First-principles data

Within optB88-vdW, CrB-type YGe (uniaxial [100] strain of -1.2%) is found to have a volume of 23 Å³/atom.
tetragonal Nb2W (I4/mmm) was studied in HSE, where its volume equals 17 Å³/atom.
Within HSE, MnPdNi2 (C2/m) (remark: doubtful: it relaxed to a cell whose proportions differ from the given one's by over 8%) is found to have a volume of 13 Å³/atom.
Be4ZnSe5 (I-4m2) was studied in GGA-PBEsol, where its volume equals 18 Å³/atom.
BaCa3SbTe2Cl (Immm) was studied in AM05, where its volume equals 34 Å³/atom.
stannite Cu2CdGeTe4 was studied in HSE, where its volume equals 29 Å³/atom.
hexagonal Ta4SbC2As (P-6m2) was studied in LDA, where its volume equals 15 Å³/atom.
Within PET-MAD-S 1.6 (machine-learned potential), tetragonal GaAl2As3 (I-4m2) (uniaxial [001] strain of +2%) is found to have a volume of 23 Å³/atom.
rhombohedral Sc2ZnO4 (R3m) was studied in r2SCAN-L, where its volume equals 12 Å³/atom.
Within SevenNet-l3i5 (machine-learned potential), orthorhombic ordered Sr0.5Ca0.5SnO3 (Pmc21) is found to have a volume of 13 Å³/atom.
Within r²SCAN, tetragonal TiSnO4 (I41md) is found to have a volume of 11 Å³/atom.
Within GGA-PBEsol, monoclinic Y5InN6 (P2/m) is found to have a volume of 14 Å³/atom.